First-principles data

LaMoO₄ (space group I4₁/amd), keeping the GdMoO₄ lattice by HISS → net magnetization 0.17 μ_B/atom
CdPb₄S₅ (space group R3̄m) by PET-MAD-S 1.6 (machine-learned potential) → cell volume per atom 25.3 Å3/atom
Ga₂Sr (space group P6/mmm), under uniaxial strain of +1.5% in the [11̄00] direction by LAK → cell volume per atom 26.8 Å3/atom
ScAl2SiNO (space group R-3m) by r²SCAN → electronic density of states near the Fermi level (within about 0.4 eV) 0.463 states/eV per atom
C₇H₇IN₂O (space group P1̄) by rVV10 (remark: without LO-TO splitting) → highest phonon wavenumber at q = 0 (without LO–TO splitting) 3175 cm-1
CoNiPt₂Sc₄ (space group R3̄m) by PET-OMat-S (machine-learned potential) → C44 32.12 GPa, νH 0.363, polycrystalline longitudinal sound velocity 4.495 km s⁻¹, polycrystalline transverse sound velocity 2.083 km s⁻¹, ΘD (elastic) 272.4 K
AgGa₂NaSe₄ (space group I4̄2m) by GGA-PBEsol → calculated lowest direct bandgap 0.446 eV
AgCu₇ (space group Fm3̄m) by BEEF-vdW → electronic density of states near the Fermi level (within about 0.2 eV) 0.321 states/eV per atom, isotropic shear modulus μ (Hill approximation) 45.89 GPa, E_VRH 121.1 GPa, C11 144.2 GPa, C12 95.39 GPa, C44 69.93 GPa
Gd₂OSc₂ (space group P4/mmm), P = 8 GPa by GGA-PBEsol → electronic density of states near the Fermi level (within about 0.2 eV) 0.884 states/eV per atom, spin polarization near the Fermi level -12.03 %, largest on-site spin moment 6.827 μB
Bi₄LiNb₃O₁₄ (space group C2/c), strained +1.5% in shear between [001] and [010] by GGA-PBEsol → me* 1.23 m0
K₂S₃ (space group Cmc2₁) by GGA-PBEsol (remark: without LO-TO splitting) → highest phonon wavenumber at q = 0 (without LO–TO splitting) 449 cm-1
Mo₄V₃ (space group I4/mmm), +0.75% (110) biaxial strain by r²SCAN → cell volume per atom 14.6 Å3/atom